Computed values

1. Hf2VIr3 (R-3m, #166), (10-17) slab: r2SCAN meta-GGA surface energy σ 2.66 J m-2
2. Sc2TaC2 (P-3m1, #164): Meep, on r²SCAN polarization extinction ratio (PER) of the wire grid at 365 nm 22.3 dB, wire-grid polarizer transmittance at 365 nm 67 %
3. Al2CS (I-42d): AMSET without the carriers' screening of phonons (r²SCAN's bands fitted to HSE06's, with spin-orbit coupling) AMSET electron drift mobility at T = 900 K 37 cm²/(V s), maximum n-type power factor at 900 K (AMSET) 12.7 μW/(cm K²), S (AMSET, ne = 10¹⁹ cm⁻³, T = 900 K) -307 μV/K, maximum figure of merit zT under electron doping at 900 K using an assumed lattice thermal conductivity 0.50, electron mobility μe at 900 K along the second-highest-mobility axis (AMSET) 43 cm²/(V s), 1/τ_POP (electrons, pure crystal, 900 K) 132.8 per ps
4. Sc3O4Br (Cmcm): HSE06 hybrid DFT calculated Eg^dir 5.75 eV
5. InSb2Te4 (R-3m, #166): r2SCAN meta-GGA ρph(300 K) along the best-conducting direction (r2SCAN) 220.74 μΩ-cm
6. SiS (Cmc21): Boltzmann equation in r²SCAN+rVV10 wave-like tunneling fraction of the lattice thermal conductivity at 300 K from the Boltzmann transport equation with r2SCAN 1.00 %, κL,max/κL,min (r2SCAN+vdW, 300 K) 15.6, smallest principal value of the lattice thermal conductivity tensor at 300 K from the Boltzmann transport equation with r²SCAN 1.37 W/mK, mean phonon Γ/ω (r2SCAN+vdW, 300 K) 1.8 %, r2SCAN BTE lattice thermal conductivity at 300 K, averaged over x, y and z 12.97 W/mK
7. Sr3Ta4O12 (Im-3m): r²SCAN, from the optical spectrum Drude plasma frequency 3.80 eV
8. Hf2O(AsO4)2 (C2/m, #12): HSE06 hybrid DFT κph at 300 K along the most thermally conductive direction, from the BTE at the HSE06 level 7.33 W/mK
9. SrPd2Sb2 (P4/nmm, #129): r2SCAN meta-GGA avg. imaginary dielectric constant from band-to-band transitions (800–2500 nm) 34.9, volume-normalized absorption cross-section of a small spherical particle in water, averaged over λ = 700–1350 nm 5.9 μm² per μm³, volume-normalized absorption cross-section of a small spherical particle in water, averaged over λ = 400–700 nm 30.3 μm² per μm³
10. Zn3Hf2O7 (Cmc21, #36), temperature: 300: Boltzmann equation in the hybrid HSE06 average lattice thermal conductivity at 300 K from the Boltzmann transport equation (HSE06) 3.52 W/mK, lowest directional lattice thermal conductivity at 300 K from the Boltzmann transport equation with HSE06 3.36 W/mK, κL,max/κL,min at 300 K (HSE06, BTE) 1.08, mean frequency-normalised phonon linewidth at 300 K from HSE06 Boltzmann transport 3.04 %, wave-like tunneling fraction of κL at 300 K from the Boltzmann transport equation with HSE06 16.50 %
11. Zr3O (R-3c, #167): DFT (PBEsol) formation energy per atom -1.48 eV per atom
12. Mg3HgO4 (Cm, #8): HSE06 hybrid DFT magnetization M 0.00 Bohr magnetons per atom
13. LaAgZnAs2 (P3m1, #156): ensemble Monte Carlo (on r²SCAN's valleys corrected by HSE06) (remark: with imaginary phonons left out, with the atoms held under strain) electron vd (100 kV/cm) 0.41 10⁷ cm/s
14. LaRhGa4 (Pmma), spin-orbit: if heavy: isotropic Eliashberg theory in r²SCAN superconducting Tc within the isotropic approximation to Eliashberg theory 0.3 K
15. NaGaW2O8 (P2/c, #13): AMSET without the carriers' screening of phonons (r²SCAN's bands fitted to HSE06's, with spin-orbit coupling) relative contribution of polar optical phonons to electron scattering in the pure crystal at 900 K 97 %, AMSET n-type PF_best/PF_worst at 900 K and the optimal doping for the best axis 79.0, (S²σ)_max along the best-performing axis (n-type, T = 900 K, AMSET) 1.8 μW/(cm K²), AMSET n-type conductivity at 900 K for n = 10¹⁹ cm⁻³ 0.00 S/cm, AMSET-calculated mobility at 900 K for an electron concentration of 10¹⁹ cm⁻³ 0.0 cm²/(V s)
16. WMn2Ni9 (P4/mmm, #123), (001) slab: r2SCAN meta-GGA surface energy σ 2.35 J m-2
17. Sm4RhIn (F-43m, #216): anisotropic Eliashberg theory in r²SCAN r2SCAN superconducting critical temperature from the anisotropic Eliashberg equations 0.4 K
18. In4SbTe3 (Pm-3m, #221), spin-orbit: if heavy: Eliashberg theory (on r²SCAN's linear response, with PBEsol's spin-orbit correction) superconducting Tc within the isotropic approximation to Eliashberg theory 0.9 K, Tc (anisotropic Eliashberg, r2SCAN, any SOC correction included) 0.9 K, λ 0.52, ω_log (r2SCAN, with any SOC correction) 9.4 meV, r2SCAN electronic specific heat coefficient γ, including any spin-orbit correction 9.39 mJ/(mol K²), clean-limit London penetration depth (r2SCAN, with any spin-orbit correction) 40 nm; vs experiment: In4SbTe3 (NaCl type, Fm-3m): superconducting temperature = 1.5 K
19. MoSn2 (P6222, #180): G0W0@r²SCAN G0W0 quasiparticle lifetime of electrons 2 eV above the Fermi level 8.4 fs, electron λ_inel (2 eV, G₀W₀) 1.7 nm, electron λ_inel (5 eV, G₀W₀) 0.8 nm, τh at 2 eV (G₀W₀) 6.5 fs, G0W0 hole inelastic mean free path at 2 eV 1.4 nm
20. Ce5Zr3O16 (C222, #21): r2SCAN meta-GGA average volume per atom 12.8 Å3/atom
21. BaSnSb2 (P21/m): r²SCAN+rVV10 formation energy per atom -0.67 eV per atom
22. LaAgOTe (P4/nmm, #129), temperature: 900, bands: hse06, carriers: holes, doping: 19: strained cells' stresses (r²SCAN) input longitudinal modulus for the AMSET calculation 112 GPa
23. CuGa3As2Te2 (C2, #5), temperature: 300: Boltzmann equation in r²SCAN+rVV10 r2SCAN BTE lattice thermal conductivity at 300 K, averaged over x, y and z 12.17 W/mK, smallest principal value of the lattice thermal conductivity tensor at 300 K from the Boltzmann transport equation with r²SCAN 11.49 W/mK, highest-to-lowest directional ratio of lattice thermal conductivity κl at 300 K obtained by solving the BTE with r2SCAN force constants 1.15, mean phonon Γ/ω (r2SCAN+vdW, 300 K) 1.0 %, wave-like tunneling fraction of the lattice thermal conductivity at 300 K from the Boltzmann transport equation with r2SCAN 0.66 %
24. CsAu3Pb4 (P4/mmm, #123): r2SCAN meta-GGA shear modulus G 11 GPa, modulus of elasticity in tension 31 GPa
25. CdBeSe2 (Pna21, #33): strained cells' levels (r²SCAN, without spin-orbit coupling) deformation potential constant for holes 1.7 eV
26. Fe4Al3Si (P4/mmm, #123), (110) slab: r2SCAN meta-GGA E_vac − EF 4.56 eV
27. Sc2GeTe (R-3m, #166): r²SCAN+rVV10 magnetization M 0.00 Bohr magnetons per atom
28. dehydroxylated pyrophyllite (Al2Si4O11) (P-1): Boltzmann equation in r²SCAN+rVV10 wave-like tunneling fraction of the lattice thermal conductivity at 300 K from the Boltzmann transport equation with r2SCAN 7.58 %, highest-to-lowest directional ratio of lattice thermal conductivity κl at 300 K obtained by solving the BTE with r2SCAN force constants 7.75, smallest principal value of the lattice thermal conductivity tensor at 300 K from the Boltzmann transport equation with r²SCAN 1.56 W/mK, r2SCAN Boltzmann-equation mean phonon linewidth relative to frequency at 300 K 2.48 %, r²SCAN+rVV10 κl,avg at T = 300 K 7.72 W/mK
29. Sb2OSe2 (C2/m, #12): r²SCAN+rVV10 formation energy per atom -0.67 eV per atom
30. CaNi2Sn (P63/mmc, #194), (0001) slab, NM calculation: r2SCAN meta-GGA E_vac − EF 2.02 eV
31. Na2MnSnS4 (C2, #5): r²SCAN+rVV10, with HSE06's ε∞ low-frequency dielectric constant 9.3
32. ScTi2N2 (Immm, #71): r2SCAN meta-GGA magnetization M 0.00 Bohr magnetons per atom